Relaxed structures from a DFT study of Be on Al's site next to S on N's site in AlN (P63mc)

They can include metastable forms and reference structures, such as a clean host or a free molecule. Learned potentials proposed many of the starting structures, and made any amorphous part.

A periodic cell (Al149BeN149S), relaxed in DD-r2SCAN (23.6% exact exchange):
300
Lattice="15.468 0 0 -7.734 13.3956 0 0 0 14.8518" pbc="T T T"
Al 0.04 1.784 0.002
Al 3.093 1.784 0.001
Al 6.145 1.784 0.002
Al -1.524 4.501 0.002
Al 1.551 4.467 0.001
Al 4.635 4.467 0.001
Al 7.709 4.501 0.002
Al 10.827 4.472 0.006
Al 3.093 7.138 0.002
Al -3.093 7.152 -0.001
Al 0.006 7.151 0.001
Al 6.18 7.151 0.001
Al 9.279 7.152 -0.001
Al -4.641 9.825 0
Al -1.54 9.826 -0.001
Al 1.551 9.816 0.004
Al 4.635 9.816 0.004
Al 7.726 9.826 -0.001
Al -6.194 12.498 -0.001
Al -3.088 12.498 -0.001
Al 0.045 12.492 0.006
Al 6.141 12.492 0.006
Al 9.077 1.899 0.086
Al 12.576 1.899 0.086
Be 3.093 12.179 0.139
N 0.006 1.786 1.894
N 3.093 1.785 1.892
N 6.18 1.786 1.894
N 9.254 1.803 1.93
N 12.4 1.803 1.93
N -1.546 4.469 1.894
N 1.547 4.463 1.892
N 4.639 4.463 1.892
N 7.731 4.469 1.894
N 10.827 4.464 1.897
N -3.094 7.144 1.891
N 0 7.14 1.892
N 3.093 7.135 1.893
N 6.186 7.14 1.892
N 9.279 7.145 1.891
N -4.641 9.823 1.892
N -1.547 9.821 1.891
N 1.543 9.806 1.899
N 4.642 9.806 1.899
N 7.733 9.821 1.891
N -6.188 12.502 1.891
N -3.094 12.502 1.891
N 0 12.504 1.9
N 3.093 12.46 1.877
N 6.186 12.504 1.9
Al 10.827 0.854 2.436
Al 1.551 0.889 2.479
Al 4.635 0.889 2.479
Al 7.716 0.882 2.5
Al 13.938 0.882 2.5
Al 0.002 3.572 2.478
Al 3.093 3.571 2.477
Al 6.183 3.572 2.478
Al 9.278 3.588 2.504
Al 12.376 3.588 2.504
Al 1.546 6.249 2.477
Al 4.639 6.249 2.477
Al -1.546 6.256 2.479
Al 7.732 6.256 2.479
Al 10.827 6.257 2.476
Al -3.094 8.932 2.475
Al -0.001 8.927 2.477
Al 3.093 8.923 2.476
Al 6.187 8.927 2.477
Al 9.279 8.932 2.475
Al -4.641 11.608 2.474
Al -1.546 11.607 2.471
Al 1.556 11.601 2.463
Al 4.63 11.601 2.463
Al 7.731 11.607 2.471
N 10.827 0.889 4.347
N 1.548 0.891 4.369
N 4.638 0.891 4.369
N 7.728 0.891 4.381
N 13.926 0.891 4.381
N 0 3.572 4.368
N 3.093 3.57 4.368
N 6.186 3.572 4.368
N 9.28 3.578 4.384
N 12.374 3.578 4.384
N 1.545 6.249 4.368
N 4.641 6.249 4.368
N -1.548 6.252 4.368
N 7.734 6.252 4.368
N 10.827 6.254 4.366
N -3.095 8.93 4.367
N -0.005 8.926 4.367
N 3.093 8.923 4.366
N 6.191 8.926 4.367
N 9.281 8.93 4.367
N -4.641 11.609 4.366
N -1.551 11.606 4.364
N 1.542 11.604 4.366
N 4.643 11.604 4.366
N 7.737 11.606 4.364
Al 9.284 1.781 4.945
Al 12.37 1.781 4.945
Al 1.546 9.818 4.943
Al 4.64 9.818 4.943
Al -0.003 12.494 4.946
Al 3.093 12.497 4.935
Al 6.189 12.494 4.946
Al 0.005 1.787 4.955
Al 3.093 1.785 4.953
Al 6.181 1.787 4.955
Al -1.542 4.469 4.956
Al 1.547 4.465 4.952
Al 4.638 4.465 4.952
Al 7.728 4.469 4.956
Al 10.827 4.474 4.958
Al -3.094 7.146 4.952
Al 0 7.144 4.952
Al 3.093 7.142 4.952
Al 6.186 7.144 4.952
Al 9.28 7.146 4.952
Al -4.641 9.823 4.951
Al -1.548 9.822 4.95
Al 7.734 9.822 4.95
Al -6.188 12.499 4.951
Al -3.094 12.499 4.951
N 0.004 1.788 6.842
N 3.093 1.785 6.843
N 6.182 1.788 6.842
N 9.281 1.785 6.844
N 12.372 1.785 6.844
N -1.542 4.468 6.842
N 1.547 4.465 6.843
N 4.639 4.465 6.843
N 7.728 4.468 6.842
N 10.827 4.472 6.842
N -3.094 7.145 6.843
N 0 7.143 6.843
N 3.093 7.141 6.842
N 6.186 7.143 6.843
N 9.28 7.145 6.843
N -4.641 9.823 6.843
N -1.548 9.823 6.842
N 1.546 9.816 6.833
N 4.64 9.816 6.833
N 7.734 9.823 6.842
N -6.187 12.501 6.843
N -3.095 12.501 6.843
N -0.006 12.498 6.833
N 3.093 12.503 6.837
N 6.192 12.498 6.833
Al 1.548 0.891 7.427
Al 4.638 0.891 7.427
Al 7.726 0.886 7.411
Al 10.827 0.889 7.423
Al 13.928 0.886 7.411
Al 0.002 3.573 7.427
Al 3.093 3.572 7.427
Al 6.184 3.573 7.427
Al 9.278 3.58 7.412
Al 12.376 3.58 7.412
Al -1.546 6.255 7.427
Al 1.547 6.251 7.426
Al 4.639 6.251 7.426
Al 7.732 6.255 7.427
Al 10.827 6.257 7.429
Al -3.094 8.932 7.427
Al 0 8.93 7.425
Al 3.093 8.929 7.423
Al 6.185 8.93 7.425
Al 9.28 8.932 7.427
Al -4.641 11.609 7.428
Al -1.548 11.608 7.428
Al 1.54 11.602 7.405
Al 4.646 11.602 7.405
Al 7.734 11.608 7.428
N 1.549 0.891 9.317
N 4.637 0.891 9.317
N 7.721 0.886 9.3
N 10.827 0.894 9.336
N 13.933 0.886 9.3
N 0 3.572 9.317
N 3.093 3.572 9.317
N 6.186 3.572 9.317
N 9.277 3.588 9.3
N 12.377 3.588 9.3
N -1.546 6.256 9.318
N 1.546 6.251 9.317
N 4.639 6.251 9.317
N 7.732 6.256 9.318
N 10.827 6.256 9.32
N -3.094 8.932 9.318
N -0.001 8.93 9.316
N 3.093 8.931 9.314
N 6.187 8.93 9.316
N 9.28 8.932 9.318
N -4.641 11.61 9.319
N -1.546 11.61 9.32
N 1.535 11.599 9.289
N 4.651 11.599 9.289
N 7.732 11.61 9.32
Al 9.248 1.804 9.847
Al 12.405 1.804 9.847
Al 3.093 12.46 9.844
Al 0.005 1.785 9.897
Al 3.093 1.786 9.9
Al 6.181 1.785 9.897
Al -1.543 4.472 9.897
Al 1.548 4.466 9.901
Al 4.638 4.466 9.901
Al 7.729 4.472 9.897
Al 10.827 4.47 9.894
Al -3.093 7.148 9.902
Al 0.002 7.147 9.901
Al 3.093 7.146 9.901
Al 6.184 7.147 9.901
Al 9.279 7.148 9.902
Al -4.641 9.824 9.903
Al -1.545 9.824 9.904
Al 1.546 9.823 9.904
Al 4.64 9.823 9.904
Al 7.731 9.824 9.904
Al -6.189 12.5 9.904
Al -3.093 12.5 9.904
Al 0.005 12.497 9.903
Al 6.18 12.497 9.903
N 9.251 1.806 11.732
N 12.403 1.806 11.732
N 3.093 12.467 11.713
N 0.003 1.787 11.788
N 3.093 1.786 11.79
N 6.183 1.787 11.788
N -1.543 4.471 11.789
N 1.547 4.465 11.792
N 4.639 4.465 11.792
N 7.729 4.471 11.789
N 10.827 4.463 11.792
N -3.094 7.146 11.794
N 0.002 7.147 11.791
N 3.093 7.142 11.79
N 6.183 7.147 11.791
N 9.28 7.146 11.794
N -4.641 9.824 11.793
N -1.545 9.825 11.794
N 1.549 9.825 11.793
N 4.637 9.825 11.793
N 7.73 9.825 11.794
N -6.192 12.5 11.795
N -3.09 12.5 11.795
N 0.017 12.502 11.801
N 6.169 12.502 11.801
Al 10.827 0.885 12.04
Al 1.549 0.891 12.373
Al 4.637 0.891 12.373
Al 7.729 0.894 12.369
Al 13.925 0.894 12.369
Al 0.002 3.573 12.374
Al 3.093 3.571 12.375
Al 6.184 3.573 12.374
Al 9.274 3.577 12.365
Al 12.38 3.577 12.365
Al -1.543 6.259 12.373
Al 1.547 6.252 12.376
Al 4.638 6.252 12.376
Al 7.729 6.259 12.373
Al 10.827 6.255 12.377
Al -3.092 8.935 12.378
Al 0.005 8.934 12.379
Al 3.093 8.929 12.381
Al 6.181 8.934 12.379
Al 9.278 8.935 12.378
Al -4.641 11.609 12.378
Al -1.536 11.611 12.383
Al 1.573 11.609 12.418
Al 4.613 11.609 12.418
Al 7.722 11.611 12.383
S 10.827 0.764 14.266
N 1.561 0.888 14.264
N 4.625 0.888 14.264
N 7.685 0.9 14.266
N 13.969 0.9 14.266
N 0.004 3.574 14.27
N 3.093 3.569 14.268
N 6.182 3.574 14.27
N 9.255 3.609 14.265
N 12.399 3.609 14.265
N 1.546 6.247 14.268
N 4.64 6.247 14.268
N -1.542 6.268 14.265
N 7.728 6.268 14.265
N 10.827 6.254 14.269
N -3.093 8.935 14.268
N 0 8.926 14.268
N 3.093 8.911 14.27
N 6.186 8.926 14.268
N 9.279 8.935 14.268
N -4.641 11.609 14.269
N -1.532 11.614 14.273
N 1.588 11.585 14.302
N 4.598 11.585 14.302
N 7.718 11.614 14.273

A periodic cell (Al149BeN149S, charge +1, net moment 1 μB), relaxed in r2SCAN:
300
Lattice="15.5355 0 0 -7.7677 13.4541 0 0 0 14.9367" pbc="T T T"
Al 0.045 1.792 0.003
Al 3.106 1.791 0
Al 6.166 1.792 0.003
Al -1.53 4.521 0.002
Al 1.558 4.484 0.001
Al 4.654 4.484 0.001
Al 7.741 4.521 0.002
Al 10.873 4.493 0.012
Al -3.108 7.182 -0.001
Al 0.003 7.176 -0.001
Al 3.106 7.16 -0.001
Al 6.209 7.176 -0.001
Al 9.32 7.182 -0.001
Al -4.662 9.866 -0.001
Al 9.098 1.914 0.101
Al 12.649 1.914 0.101
N 0.004 1.794 1.904
N 3.106 1.794 1.9
N 6.207 1.794 1.904
N -1.549 4.494 1.903
N 1.554 4.484 1.9
N 4.658 4.484 1.9
N 7.76 4.494 1.903
N 10.873 4.488 1.912
N -3.107 7.178 1.9
N 0.001 7.174 1.899
N 3.106 7.171 1.899
N 6.21 7.174 1.899
N 9.318 7.178 1.9
N -4.662 9.867 1.899
N -1.553 9.866 1.898
N 1.55 9.856 1.899
N 4.662 9.856 1.899
N 7.765 9.866 1.898
N -6.215 12.558 1.897
N -3.109 12.558 1.897
N -0.002 12.562 1.898
N 6.213 12.562 1.898
N 9.286 1.828 1.952
N 12.461 1.828 1.952
N 3.106 12.566 2.106
Al 1.559 0.895 2.494
Al 4.653 0.895 2.494
Al 7.743 0.892 2.522
Al 14.004 0.892 2.522
Al 10.873 0.962 2.504
Al 0.004 3.591 2.495
Al 3.106 3.587 2.492
Al 6.207 3.591 2.495
Al 9.31 3.627 2.528
Al 12.437 3.627 2.528
Al -1.552 6.289 2.494
Al 1.553 6.276 2.491
Al 4.658 6.276 2.491
Al 7.763 6.289 2.494
Al 10.873 6.291 2.493
Al -3.109 8.972 2.489
Al -0.006 8.962 2.49
Al 3.106 8.961 2.49
Al 6.218 8.962 2.49
Al 9.321 8.972 2.489
Al 1.507 11.632 2.494
Al 4.704 11.632 2.494
Al -4.662 11.66 2.488
Al -1.562 11.658 2.484
Al 7.774 11.658 2.484
N 1.553 0.896 4.391
N 4.658 0.896 4.391
N 7.761 0.898 4.409
N 10.873 0.912 4.401
N 13.986 0.898 4.409
N -0.001 3.589 4.392
N 3.106 3.587 4.391
N 6.213 3.589 4.392
N 9.318 3.6 4.414
N 12.429 3.6 4.414
N -1.554 6.283 4.392
N 1.552 6.278 4.39
N 4.66 6.278 4.39
N 7.766 6.283 4.392
N 10.874 6.285 4.392
N -3.108 8.972 4.388
N -0.002 8.97 4.388
N 3.106 8.966 4.387
N 6.214 8.97 4.388
N 9.32 8.972 4.389
N -4.662 11.661 4.387
N -1.555 11.661 4.384
N 1.551 11.66 4.395
N 4.661 11.66 4.395
N 7.767 11.661 4.384
Al 0.008 1.798 4.987
Al 3.106 1.794 4.982
Al 6.203 1.798 4.987
Al 9.312 1.804 4.993
Al 12.435 1.804 4.993
Al -1.546 4.494 4.99
Al 1.554 4.485 4.981
Al 4.657 4.485 4.981
Al 7.758 4.494 4.99
Al 10.873 4.5 4.996
Al -3.108 7.181 4.982
Al 0 7.176 4.981
Al 3.106 7.171 4.979
Al 6.211 7.176 4.981
Al 9.319 7.181 4.982
Al -4.662 9.867 4.979
Al -1.556 9.867 4.978
Al 1.553 9.855 4.978
Al 4.659 9.855 4.978
Al 7.768 9.867 4.978
Al -6.214 12.556 4.98
Al -3.11 12.556 4.98
Al -0.012 12.557 4.985
Al 3.106 12.563 4.979
Al 6.223 12.557 4.985
N 0.003 1.796 6.882
N 3.106 1.793 6.88
N 6.208 1.796 6.882
N 9.32 1.795 6.893
N 12.427 1.795 6.893
N -1.55 4.488 6.884
N 1.553 4.484 6.879
N 4.658 4.484 6.88
N 7.761 4.488 6.884
N 10.873 4.492 6.887
N -3.108 7.177 6.881
N 0 7.175 6.879
N 3.106 7.173 6.877
N 6.212 7.175 6.879
N 9.319 7.177 6.881
N -4.662 9.867 6.879
N -1.555 9.867 6.878
N 1.552 9.863 6.873
N 4.659 9.863 6.873
N 7.767 9.867 6.878
N -6.216 12.556 6.879
N -3.108 12.556 6.879
N -0.005 12.554 6.877
N 3.106 12.559 6.883
N 6.216 12.554 6.877
Al 1.555 0.895 7.47
Al 4.656 0.895 7.47
Al 7.757 0.894 7.462
Al 10.873 0.898 7.474
Al 13.99 0.894 7.462
Al 0.003 3.589 7.472
Al 3.106 3.587 7.469
Al 6.209 3.589 7.472
Al 9.317 3.6 7.465
Al 12.43 3.6 7.465
Al -1.554 6.283 7.471
Al 1.553 6.277 7.468
Al 4.659 6.277 7.468
Al 7.765 6.283 7.472
Al 10.873 6.286 7.474
Al -3.109 8.971 7.469
Al -0.004 8.967 7.466
Al 3.106 8.965 7.464
Al 6.215 8.967 7.466
Al 9.32 8.971 7.469
Al -4.662 11.659 7.469
Al -1.559 11.657 7.471
Al 1.545 11.653 7.456
Al 4.666 11.653 7.456
Al 7.77 11.657 7.471
N 1.555 0.893 9.369
N 4.657 0.893 9.369
N 7.755 0.89 9.36
N 10.873 0.894 9.397
N 13.992 0.89 9.36
N -0.001 3.586 9.371
N 3.106 3.586 9.368
N 6.212 3.586 9.371
N 9.318 3.599 9.362
N 12.429 3.599 9.362
N -1.555 6.281 9.37
N 1.552 6.276 9.367
N 4.66 6.276 9.367
N 7.766 6.281 9.37
N 10.873 6.281 9.373
N -3.109 8.97 9.369
N -0.004 8.966 9.365
N 3.106 8.965 9.363
N 6.215 8.966 9.365
N 9.32 8.97 9.369
N 1.541 11.648 9.351
N 4.67 11.648 9.351
N -4.662 11.659 9.369
N -1.555 11.658 9.371
N 7.767 11.658 9.371
Al 9.29 1.81 9.915
Al 12.457 1.81 9.915
Al 1.549 9.855 9.95
Al 4.662 9.855 9.95
Al 3.106 12.515 9.903
Al 0.007 1.793 9.955
Al 3.106 1.793 9.956
Al 6.204 1.793 9.955
Al -1.549 4.49 9.957
Al 1.554 4.483 9.957
Al 4.657 4.483 9.957
Al 7.761 4.49 9.957
Al 10.873 4.489 9.956
Al -3.108 7.178 9.959
Al 0 7.174 9.956
Al 3.106 7.17 9.954
Al 6.211 7.174 9.956
Al 9.32 7.178 9.959
Al -4.662 9.865 9.958
Al -1.556 9.863 9.958
Al 7.767 9.863 9.958
Al -6.214 12.554 9.959
Al -3.11 12.554 9.959
Al -0.003 12.551 9.954
Al 6.215 12.551 9.954
N 9.297 1.804 11.818
N 12.449 1.804 11.818
N 1.553 9.853 11.85
N 4.659 9.853 11.85
N 3.106 12.514 11.795
N 0.002 1.792 11.856
N 3.106 1.792 11.855
N 6.209 1.792 11.856
N -1.552 4.485 11.859
N 1.553 4.481 11.857
N 4.659 4.481 11.858
N 7.764 4.485 11.859
N 10.873 4.479 11.863
N -3.109 7.174 11.86
N 0 7.172 11.855
N 3.106 7.167 11.853
N 6.211 7.172 11.855
N 9.32 7.174 11.86
N -4.662 9.865 11.857
N -1.553 9.864 11.858
N 7.764 9.864 11.858
N -6.218 12.553 11.86
N -3.106 12.553 11.86
N 0.008 12.555 11.863
N 6.204 12.555 11.863
Al 10.873 0.882 12.129
Al 1.557 0.893 12.442
Al 4.655 0.893 12.442
Al 7.756 0.896 12.44
Al 13.991 0.896 12.44
Al 0.002 3.587 12.445
Al 3.106 3.584 12.445
Al 6.209 3.587 12.445
Al 9.315 3.593 12.44
Al 12.432 3.593 12.44
Al -1.553 6.282 12.443
Al 1.552 6.274 12.444
Al 4.659 6.274 12.444
Al 7.765 6.282 12.443
Al 10.873 6.28 12.448
Al -3.109 8.97 12.446
Al -0.003 8.962 12.444
Al 3.106 8.955 12.442
Al 6.214 8.962 12.444
Al 9.32 8.97 12.446
Al 1.553 11.639 12.434
Al 4.658 11.639 12.434
Al -4.662 11.657 12.447
Al -1.553 11.656 12.449
Al 7.765 11.656 12.449
N 1.567 0.89 14.342
N 4.645 0.89 14.342
N 7.719 0.899 14.347
N 14.028 0.899 14.347
N 3.106 3.583 14.347
N -1.552 6.293 14.343
N 1.551 6.272 14.346
N 4.661 6.272 14.346
N 7.763 6.293 14.343
N 3.106 8.946 14.344
N -3.108 8.973 14.346
N -0.003 8.962 14.344
N 6.215 8.962 14.344
N 9.32 8.973 14.346
N -4.662 11.658 14.346
N -1.537 11.661 14.349
N 7.748 11.661 14.349
S 10.873 0.745 14.416
N 0.002 3.586 14.351
N 6.21 3.586 14.351
N 9.299 3.617 14.35
N 12.448 3.617 14.35
N 10.873 6.279 14.35
N 1.591 11.617 14.351
N 4.62 11.617 14.351
Be 3.106 12.167 14.657
Al 1.554 9.834 14.935
Al 4.658 9.834 14.935
Al -1.552 9.865 14.934
Al 7.763 9.865 14.934
Al 0.032 12.549 14.933
Al 6.179 12.549 14.933
Al -6.219 12.551 14.933
Al -3.105 12.551 14.933

A periodic cell (Al149BeN149S), relaxed in r2SCAN:
300
Lattice="15.5355 0 0 -7.7677 13.4541 0 0 0 14.9367" pbc="T T T"
Al 0.04 1.792 0.003
Al 3.106 1.792 0.002
Al 6.173 1.792 0.003
Al -1.53 4.521 0.003
Al 1.558 4.487 0.002
Al 4.655 4.487 0.002
Al 7.743 4.521 0.003
Al 10.874 4.491 0.007
Al -3.106 7.183 0
Al 0.006 7.182 0.002
Al 3.106 7.169 0.003
Al 6.207 7.182 0.002
Al 9.319 7.183 0
Al -4.661 9.868 0.001
Al -1.547 9.869 0
Al 1.558 9.859 0.005
Al 4.655 9.859 0.005
Al 7.76 9.869 0
Al 0.045 12.546 0.007
Al 6.168 12.546 0.007
Al -6.221 12.552 0
Al -3.101 12.552 0
Al 9.118 1.907 0.087
Al 12.631 1.907 0.087
Be 3.106 12.235 0.138
N 0.006 1.794 1.904
N 3.106 1.793 1.902
N 6.207 1.794 1.904
N 9.294 1.81 1.94
N 12.454 1.81 1.94
N -1.552 4.488 1.904
N 1.554 4.483 1.902
N 4.659 4.483 1.902
N 7.765 4.488 1.904
N 10.874 4.484 1.907
N -3.107 7.176 1.901
N 0 7.171 1.902
N 3.106 7.166 1.903
N 6.213 7.171 1.902
N 9.32 7.176 1.901
N 1.55 9.849 1.908
N 4.663 9.849 1.908
N -4.661 9.865 1.901
N -1.554 9.864 1.901
N 7.767 9.864 1.901
N 3.106 12.514 1.885
N -6.215 12.556 1.901
N -3.108 12.556 1.901
N 0 12.559 1.909
N 6.213 12.559 1.909
Al 1.557 0.893 2.494
Al 4.655 0.893 2.494
Al 7.749 0.886 2.515
Al 10.874 0.858 2.451
Al 13.999 0.885 2.515
Al 0.003 3.588 2.494
Al 3.106 3.586 2.493
Al 6.21 3.588 2.494
Al 9.318 3.604 2.519
Al 12.43 3.604 2.519
Al -1.553 6.284 2.494
Al 1.553 6.277 2.492
Al 4.66 6.277 2.492
Al 7.765 6.284 2.494
Al 10.874 6.284 2.491
Al -3.107 8.971 2.49
Al -0.001 8.966 2.492
Al 3.106 8.962 2.491
Al 6.214 8.966 2.492
Al 9.32 8.971 2.49
Al -4.661 11.659 2.489
Al -1.552 11.658 2.487
Al 1.563 11.652 2.478
Al 4.65 11.652 2.478
Al 7.765 11.658 2.487
N 1.555 0.895 4.393
N 4.658 0.895 4.393
N 7.761 0.895 4.405
N 10.874 0.893 4.37
N 13.987 0.895 4.405
N 0 3.587 4.392
N 3.106 3.586 4.392
N 6.213 3.587 4.392
N 9.32 3.593 4.408
N 12.428 3.593 4.408
N -1.555 6.279 4.392
N 1.552 6.276 4.392
N 4.661 6.276 4.392
N 7.768 6.279 4.392
N 10.874 6.281 4.39
N -3.109 8.969 4.391
N -0.005 8.965 4.391
N 3.106 8.963 4.39
N 6.218 8.965 4.391
N 9.322 8.969 4.391
N -4.661 11.659 4.39
N -1.558 11.657 4.388
N 1.549 11.654 4.39
N 4.664 11.654 4.39
N 7.771 11.657 4.388
Al 0.005 1.794 4.984
Al 3.106 1.792 4.982
Al 6.208 1.794 4.984
Al 9.325 1.789 4.974
Al 12.424 1.789 4.974
Al -1.549 4.488 4.985
Al 1.554 4.484 4.982
Al 4.659 4.484 4.982
Al 7.762 4.488 4.985
Al 10.874 4.493 4.987
Al -3.107 7.178 4.981
Al 0 7.175 4.982
Al 3.106 7.173 4.981
Al 6.213 7.175 4.982
Al 9.32 7.178 4.981
Al -4.661 9.866 4.98
Al -1.555 9.865 4.98
Al 1.553 9.861 4.972
Al 4.66 9.861 4.972
Al 7.768 9.865 4.98
Al -0.003 12.548 4.975
Al 6.215 12.548 4.975
Al -6.215 12.554 4.98
Al -3.108 12.554 4.98
Al 3.106 12.552 4.964
N 0.004 1.796 6.88
N 3.106 1.793 6.881
N 6.209 1.796 6.88
N 9.322 1.793 6.881
N 12.427 1.793 6.881
N -1.549 4.488 6.88
N 1.554 4.484 6.881
N 4.659 4.484 6.881
N 7.762 4.488 6.88
N 10.874 4.492 6.88
N -3.107 7.177 6.881
N 0 7.175 6.881
N 3.106 7.173 6.88
N 6.213 7.175 6.881
N 9.32 7.177 6.881
N -4.661 9.866 6.881
N -1.554 9.866 6.88
N 1.553 9.859 6.871
N 4.66 9.859 6.871
N 7.767 9.866 6.88
N -6.214 12.556 6.881
N -3.108 12.556 6.881
N -0.006 12.553 6.871
N 3.106 12.557 6.875
N 6.219 12.553 6.871
Al 1.547 11.653 7.449
Al 4.666 11.653 7.449
Al 1.555 0.895 7.47
Al 4.658 0.895 7.47
Al 7.76 0.89 7.454
Al 10.874 0.893 7.465
Al 13.988 0.89 7.454
Al 0.002 3.588 7.47
Al 3.106 3.587 7.47
Al 6.211 3.588 7.47
Al 9.319 3.595 7.456
Al 12.43 3.595 7.456
Al -1.553 6.282 7.47
Al 1.554 6.278 7.47
Al 4.659 6.278 7.47
Al 7.766 6.282 7.47
Al 10.874 6.284 7.472
Al -3.107 8.971 7.471
Al 0 8.969 7.468
Al 3.106 8.968 7.466
Al 6.212 8.969 7.468
Al 9.32 8.971 7.471
Al -4.661 11.659 7.471
Al -1.555 11.658 7.471
Al 7.767 11.658 7.471
N 1.542 11.65 9.342
N 4.671 11.65 9.342
N 1.556 0.895 9.369
N 4.657 0.895 9.369
N 7.755 0.89 9.352
N 10.874 0.898 9.386
N 13.994 0.89 9.352
N 0 3.588 9.369
N 3.106 3.587 9.369
N 6.213 3.588 9.369
N 9.318 3.603 9.352
N 12.431 3.603 9.352
N -1.553 6.283 9.37
N 1.553 6.278 9.369
N 4.66 6.278 9.369
N 7.766 6.283 9.37
N 10.874 6.283 9.372
N -3.107 8.971 9.371
N -0.001 8.969 9.369
N 3.106 8.97 9.367
N 6.214 8.969 9.369
N 9.32 8.971 9.371
N -4.661 11.66 9.371
N -1.553 11.66 9.372
N 7.766 11.66 9.372
Al 9.29 1.811 9.905
Al 12.459 1.811 9.905
Al 3.106 12.516 9.903
Al 0.005 1.792 9.954
Al 3.106 1.793 9.957
Al 6.208 1.792 9.954
Al -1.549 4.491 9.955
Al 1.554 4.486 9.959
Al 4.659 4.486 9.959
Al 7.762 4.491 9.955
Al 10.874 4.489 9.951
Al -3.107 7.179 9.96
Al 0.002 7.178 9.959
Al 3.106 7.177 9.958
Al 6.211 7.178 9.959
Al 9.32 7.179 9.96
Al -4.661 9.867 9.96
Al -1.552 9.867 9.961
Al 1.552 9.866 9.961
Al 4.66 9.866 9.961
Al 7.765 9.867 9.961
Al -6.216 12.555 9.961
Al -3.106 12.555 9.961
Al 0.005 12.552 9.961
Al 6.208 12.552 9.961
N 9.292 1.814 11.8
N 12.457 1.814 11.799
N 3.106 12.522 11.78
N 0.003 1.795 11.854
N 3.106 1.794 11.856
N 6.21 1.795 11.854
N -1.55 4.49 11.856
N 1.554 4.485 11.858
N 4.659 4.485 11.858
N 7.763 4.49 11.856
N 10.874 4.483 11.858
N -3.108 7.177 11.86
N 0.002 7.178 11.857
N 3.106 7.173 11.857
N 6.21 7.178 11.857
N 9.32 7.177 11.86
N -4.661 9.867 11.86
N -1.551 9.868 11.861
N 1.556 9.868 11.86
N 4.657 9.868 11.86
N 7.764 9.868 11.861
N -6.219 12.555 11.862
N -3.104 12.555 11.862
N 0.016 12.557 11.867
N 6.197 12.557 11.867
Al 10.874 0.889 12.116
Al 1.556 0.895 12.445
Al 4.657 0.895 12.445
Al 7.762 0.897 12.441
Al 13.986 0.897 12.441
Al 0.002 3.589 12.445
Al 3.106 3.587 12.447
Al 6.21 3.589 12.445
Al 9.314 3.593 12.437
Al 12.434 3.593 12.437
Al -1.55 6.286 12.445
Al 1.554 6.28 12.448
Al 4.659 6.28 12.448
Al 7.763 6.286 12.445
Al 10.874 6.282 12.448
Al -3.106 8.974 12.449
Al 9.319 8.974 12.449
Al -4.661 11.66 12.45
Al 0.005 8.973 12.451
Al 3.106 8.968 12.453
Al 6.208 8.973 12.451
Al -1.543 11.662 12.455
Al 1.579 11.659 12.49
Al 4.634 11.659 12.49
Al 7.756 11.662 12.455
S 10.874 0.768 14.349
N 1.568 0.892 14.344
N 4.645 0.892 14.344
N 7.718 0.903 14.346
N 14.03 0.903 14.346
N 3.106 3.585 14.348
N 9.296 3.625 14.345
N 12.452 3.625 14.345
N -1.548 6.295 14.345
N 1.553 6.275 14.348
N 4.66 6.275 14.348
N 7.761 6.295 14.345
N 10.874 6.281 14.35
N -3.107 8.974 14.349
N 0 8.965 14.349
N 6.213 8.965 14.349
N 9.32 8.974 14.349
N -4.661 11.66 14.349
N 0.004 3.589 14.35
N 6.209 3.589 14.35
N 3.106 8.95 14.351
N 1.596 11.636 14.383
N 4.617 11.636 14.383
N -1.539 11.665 14.354
N 7.752 11.665 14.354
